DFT results

crystal & space group & system & theory & remark & result \\
\hline
TiZn$_2$Ge & P4/mmm & lattice parameters set to HfZn$_2$Ge values & PBEsol+DMFT & - & theoretical electronic band gap 0.00 eV \\
Zr$_3$PdCu$_2$Al$_3$ & P-62m & - & PBEsol & without LO-TO splitting & ω$_{max}$(Γ) 348 cm-1 \\
VNbC$_2$ & Pmm2 & - & PBEsol & - & D(E) averaged from about 0.2 eV below to about 0.2 eV above E$_F$ 0.971 states/eV per atom; ⟨v$_F$⟩ 2.612 10⁵ m/s; Hill shear modulus 78.63 GPa; Young's modulus E in the Hill approximation 216.1 GPa; Hill-averaged Poisson ratio 0.374; longitudinal wave velocity of the polycrystalline aggregate 7.567 km s⁻¹ \\
Pd$_3$TeSe$_5$ & R3 & - & PBEsol & without LO-TO splitting & ω$_{max}$(Γ) 217 cm-1 \\
Hf$_3$W$_2$ & R-3m & - & PET-OMAD-S (machine-learned potential) & without LO-TO splitting & ω$_{max}$(Γ) 173 cm-1 \\
Ba2HfSe4 & I4/mmm & +0.5% biaxial strain in the (001) plane & PBEsol+D3(BJ) & - & atomic volume 29.3 Å³/atom \\
CsRbSiH$_6$ & F-43m & - & PBEsol & - & hole eff. mass (directional harmonic avg.) 1.521 mₑ; Hill shear modulus 9.71 GPa; Young's modulus E in the Hill approximation 24.82 GPa; maximum zone-centre vibrational frequency of the computational cell 1744 cm-1; excess enthalpy over a mechanical mixture of Fm-3m Cs$_2$SiH$_6$ and Fm-3m Rb$_2$SiH$_6$ 4.020 meV per atom; Hill-averaged Poisson ratio 0.278 \\
ordered ZnS$_{0.2}$Se$_{0.8}$ & I4/mmm & - & r2SCAN & - & heat of formation -0.55 eV per atom \\
TiMo$_3$S$_2$Se$_6$ & P3m1 & - & MS-PBEl & doubtful: it includes the strain energy of another functional's geometry & heat of formation -0.72 eV per atom \\
Ta3Nb4 & I4/mmm & -2.4% biaxial strain in the (001) plane, other dimensions held & HISS+SOC & - & theoretical electronic band gap 0.00 eV \\
ordered Cs$_{0.5}$Rb$_{0.5}$GaS$_2$ & C2 & - & r2SCAN+SOC & doubtful & average electron effective mass 0.33 mₑ \\
Cu4Cd2SiGeS8 & Pm & - & PET-OMat-S (machine-learned potential) & - & heat of formation -0.47 eV per atom \\
In$_2$BAlSb$_4$ & Pm & - & LDA & without LO-TO splitting & ω$_{max}$(Γ) 481 cm-1 \\
MoNb$_2$Si$_2$ & P4/mbm & - & PBEsol & - & C33 307.1 GPa; C44 154.2 GPa; Hill-averaged Poisson ratio 0.254; longitudinal wave velocity of the polycrystalline aggregate 7.239 km s⁻¹; v$_t$ (polycrystal) 4.155 km s⁻¹; Debye temperature from elastic constants 556.1 K \\
Ru$_2$CuAl & Fm-3m & - & RPA@r2SCAN & - & heat of formation -0.06 eV per atom \\
HfSSe & P3m1 & - & LDA (VWN) & - & D(E) averaged from about 0.4 eV below to about 0.4 eV above E$_F$ 0.294 states/eV per atom \\
Li$_2$CdGeSe$_4$ & I-42m & - & PET-OMat-S (machine-learned potential) & without LO-TO splitting & ω$_{max}$(Γ) 272 cm-1 \\
CaIrGe$_2$ & R-3m & - & HSE12s & - & theoretical electronic band gap 0.00 eV \\
GaAlN2 & R3m & +1% biaxial strain in the (0001) plane & WC & - & theoretical minimum vertical band gap 2.657 eV \\
YAuCu & I4mm & - & HSE06 & - & C13 74.93 GPa; C33 169.7 GPa; C44 17.16 GPa; Hill-averaged Poisson ratio 0.353; longitudinal wave velocity of the polycrystalline aggregate 3.619 km s⁻¹; v$_t$ (polycrystal) 1.726 km s⁻¹ \\
In4AlGaP2As4 & Cm & -1.5% biaxial strain in the (001) plane & PBEsol & without LO-TO splitting & ω$_{max}$(Γ) 359 cm-1 \\
ordered Cs$_{0.5}$K$_{0.5}$HO & P1 & - & HSE06 & - & theoretical electronic band gap 4.97 eV \\
InTaO$_4$ & Cmmm & under uniaxial strain of -1% in the [100] direction & PBEsol & - & strain energy E$_s$ 1.790 meV per atom; uniaxial stress (tension positive) -4.293 GPa \\
BaAl$_2$O$_4$ & C2 & under uniaxial strain of -2.4% in the [001] direction & PBEsol & - & strain energy E$_s$ 2.857 meV per atom; uniaxial stress (tension positive) -2.538 GPa \\